{"formula": "Ru(acac)2(CO)2* → Ru(CH3C(O)CHC(CH2)O)(acac)(CO)2* + H* on Ru(0001) with 3.8 NH nm⁻² preadsorbed", "case": "1.59 nm² cell, acac: acetylacetonate", "xc": "harmonic transition-state theory on RPBE//rev-vdW-DF2", "remark": "may be too fast, as any rise to the separated fragments isn't counted; the reactant is unbound in this method, so this means little", "log10(k_1/s⁻¹), forward step, T = 200 °C": 12.7, "log10(k_1/s⁻¹), forward step, T = 300 °C": 12.9, "log10(k_1/s⁻¹), forward step, T = 400 °C": 13.0}
{"formula": "m-hafnium dioxide", "case": "H(i)-Ca(Hf), charge 0, spin 1/2, about C1 symmetry, nucleus: Hf with 7 O at 2.07 to 2.16 Å, 2.07 Å from the atom with the most spin", "xc": "PBEsol on HSE06 geometries", "remark": "this charge is never the stable one; the isotropic part lacks core polarization", "A_iso(¹⁷⁷Hf) [MHz]": -17.5, "axial part (A∥ − A_iso)/2 of the ¹⁷⁷Hf hyperfine tensor [MHz]": 0.59}
{"formula": "reaction MoCp(CO)2(NO)* → MoCp(CO)(NO)* + CO* on Mo(110) precovered with 6.8 O per nm²", "case": "1.75 nm² cell", "xc": "RPBE//rev-vdW-DF2", "remark": "the barrier may be too high, as the path starts above the reactants' lowest state", "E_a,app (from the gas-phase reactant) [eV]": -1.59, "change in apparent activation energy relative to the clean surface, both measured from the gas phase [eV]": 1.33}
{"formula": "a-Si2N2O with coverages of 1.7 nm⁻² for NH2, 3.4 nm⁻² for OH and 3.4 nm⁻² for NH", "case": "etch step (*N)(*O)2Si(NH2) + HF(g) → (*N)(*O)2SiF + NH3(g) (HF replacing NH2, with a neighbouring group of the surface as the proton's relay), at the Si that starts bonded to O at 1.63, O at 1.64, N at 1.71 and N at 1.72 Å, whose 1.71 Å bond breaks, 1.18 nm² cell", "xc": "RPBE//r²SCAN+rVV10", "remark": "not checked against measurements; its edge-sharing tetrahedra may be unusually reactive; one patch of a glass that a learned potential made; one site of one small amorphous model; the surface is metastable, as it has a lower form", "overall reaction energy (isolated reactants to isolated products) [eV]": -0.92, "energy of reaction from infinitely separated reactants to surface-bound products prior to desorption [eV]": -1.04, "desorption energy of the gas-phase product [eV]": 0.13}
{"formula": "adsorbate-free Rh(111)", "case": "band of the skeletal bend at CH bonded to two C and Rh (mixed with the antisymmetric Rh-C stretch of CH bonded to two C and Rh; Rh-C stretch of CH bonded to two C and Rh; the 3rd highest in wavenumber of 3 such; one mode per cell) at the reacting site before the step C5H5* + H* → CpH (earlier: CpH dissociates at a bond to H), 1.0 nm² cell", "xc": "DFT-PBEsol", "remark": "such values missed their lab check in r2SCAN+rVV10", "harmonic frequency [cm⁻¹]": 409}
{"formula": "V_C near the Al2O3/4H-SiC(0001) interface", "case": "5.9 Å into the 4H-SiC from interface 2, the C face, (000-1), of 4H-SiC against Al2O3, at a site bonded to 4 Si", "xc": "HISS", "remark": "one site in one model; the same calculation in HSE06 missed its lab check", "effective U for charge state +1 [eV]": 0.13, "effective U for charge state 0 [eV]": 1.23, "effective U for charge state -1 [eV]": -0.09}
{"formula": "SiMe3(NMe2) adsorbed on amorphous Ta2O5 with 4.7 OH per nm²", "case": "coverage 0.79 per nm², intact", "xc": "r²SCAN+rVV10", "remark": "one small patch, and a learned potential made the glass; the surface is metastable, as it has a lower form; at best metastable, as a reacted form is lower in r2SCAN+rVV10", "substrate deformation energy E_def,sub [eV]": 0.40, "adsorbate preparation energy [eV]": 0.30, "interaction energy of the deformed adsorbate and surface [eV]": -2.04, "nonlocal dispersion contribution to the adsorption energy [eV]": -0.72}
{"formula": "fluorinated ZnO(10-10) (wurtzite) with F at 11.9 per nm²", "case": "Mo atom (bonded to 2 O and 2 Cl, and to O and F of the surface) of intact adsorbed MoO2Cl2, coverage 0.75 per nm²", "xc": "r²SCAN+rVV10", "remark": "the surface is metastable, as it has a lower form; partly dissociated, with a bond stretched by over 18%; at best metastable, as a reacted form is lower; a bond of the surface opens", "Δz above the uppermost heavy atom of the adsorbate-free surface [Å]": 0.1}
{"formula": "alpha-quartz silicon dioxide", "sg": "P3221, No. 154", "case": "Na(i)-S(O), charge 0, spin 1/2, about C1 symmetry, nucleus: Si with 3 O at 1.69 to 1.73 Å and 1 S at 2.24 Å, with the most spin", "xc": "DD-PBE0 on HSE06 geometries", "remark": "the isotropic part lacks core polarization", "²⁹Si isotropic hf coupling (A_xx + A_yy + A_zz)/3 [MHz]": -1356, "axial component b of the ²⁹Si hyperfine tensor (A∥ = a + 2b) [MHz]": -46.2}
{"formula": "3C-carborundum", "case": "Au(Si), net spin 2 μB at charge -1 and 1 μB at charge -2", "xc": "HISS", "remark": "the spin is unsure; such values missed their lab check", "vertical optical ionization energy, electron to the conduction band, initial charge state -2 [eV]": 0.55, "vertical photoluminescence energy for hole capture at charge -2 [eV]": 2.20}
{"formula": "beta-gallia", "case": "Ti(Ga)-Al(Ga), charge 0, spin 1/2, on the Ga site with 6 O at a mean 2.00 Å and the Ga site with 6 O at a mean 2.00 Å, about C1 symmetry, nucleus: Ti with 6 O at 1.96 to 2.15 Å, part of the defect and with the most spin", "xc": "DD-PBE0 on HSE06 geometries", "site spin magnetisation (Voronoi-cell integration) [electrons]": 0.905}
{"formula": "c-elemental silicon", "case": "Ni(i)-Se(Si), net spin 0 μB at charge +2 and 1 μB at charge +1", "xc": "DFT-r2SCAN", "remark": "this method missed its lab check", "(2+/1+) defect level above the top of the valence band [eV]": 0.13, "(2+/1+) defect level below the bottom of the conduction band [eV]": 0.64}